Computed values

At the HSE06@PBE level, a nanosheet of CdBiS2Cl shows a computed direct band gap of 2.150 eV.

According to optB88-vdW, K3NaS2O8 (P-3m1) (+2.4% biaxial strain in the (10-10) plane, other dimensions held) has a computed direct band gap of 5.241 eV.

At the DFT-PBEsol level, orthorhombic ordered Cd0.25Mg0.75Se (Amm2, orthorhombic) shows a computed direct band gap of 1.800 eV.

At the HSEsol level, GeSi2O6 (C222) (+0.5% uniaxial strain along [010]) shows a computed direct band gap of 6.174 eV.

According to HSEsol, trigonal SrAlSiH (P3m1, trigonal) has a computed direct band gap of 1.700 eV.

At the r2SCANh level, tetragonal Ba2TiSnO6 (I4/mmm, tetragonal) (lattice parameters set to Sr2TiSnO6 values) shows a computed direct band gap of 4.864 eV.

At the HSE06@PBE level, SrZrO3 (Imma) shows a computed direct band gap of 5.574 eV.

In the lab, InSe (rhombohedral, R3m) shows a smallest direct gap of 1.35 eV. At the GW (G0W0 from PBE) level, monoclinic InSe shows a computed direct band gap of 1.502 eV.